DFT results

Q: What does r2SCAN give for NaRhO3 [Pnma]?
A: The formation energy per atom is -1.04 eV atom⁻¹.

Q: What does r2SCAN+rVV10 give for EuSO4 [P4/n]?
A: The mass density is 5.55 g/cm3, the formation energy with respect to competing phases is 81 meV atom⁻¹ and the cohesive energy of the solid is 5.15 eV atom⁻¹.
When EuSO4 (BaSO4 type, Pnma) is measured, the density is 5.38 g/cm³ (X-ray diffraction).

Q: What does PBE give for Zr3GeO8 [I-42m]?
A: The formation energy per atom is -2.96 eV atom⁻¹.

Task: estimate the PBE0 result for SrLa2Ga2O7 [I4/mmm].
Answer: formation energy per atom -2.83 eV atom⁻¹

Task: estimate the r2SCAN+U result for LiNi(SO4)(OH) [P-1].
Answer: mean atomic volume 9.8 A^3/atom

Task: estimate the r2SCAN result for CsAu [P63/mmc].
Answer: formation energy per atom -0.28 eV atom⁻¹

Q: What does r2SCAN give for V2BC [Cmcm]?
A: The calculated band gap is 0.00 eV.

Task: estimate the r2SCAN result for MgCuAs [Cmcm].
Answer: net spin moment 0.00 Bohr magnetons per atom

Task: estimate the r2SCAN+U result for FeCl3 [Fddd].
Answer: formation energy per atom -1.04 eV atom⁻¹
In the lab, FeCl3 (R-3) shows a formation enthalpy of -96.4 kcal/mol (291 K).

Task: estimate the r2SCAN+D4 result for (As4S4)(NH3)2 [C2].
Answer: mean atomic volume 18.4 A^3/atom

Task: estimate the LDA result for Li7Rh [Pmna] (compare: mixture).
Answer: volume V calculated within the local density approximation (LDA) 14.72 A^3/atom and LDA formation energy -0.023 eV atom⁻¹

Task: estimate the r2SCAN+U result for CsHgFeF6 [F-43m].
Answer: mass density 5.34 g/cm3

Task: estimate the r2SCAN result for LuCo4B4 [P4_2/nmc].
Answer: mass density 8.89 g/cm3

Task: estimate the PBE result for NaOCN [Pnma].
Answer: shear modulus μ 4 GPa and Young's modulus (Y) 10 GPa

Q: What does r2SCAN give for Fe4Co2IrPt [P4/mmm]?
A: The highest magnetic moment on any atom is 3.24 μ_B, the saturation magnetization is 2.05 T, the spin polarization ratio at the Fermi energy (absolute value) is 68 % and the energy by which FM order is favored over the best competing order is 137.7 meV per magnetic atom.

Q: What does r2SCAN+rVV10 give for Rb2O2 [Immm]?
A: The mean atomic volume is 21.5 A^3/atom.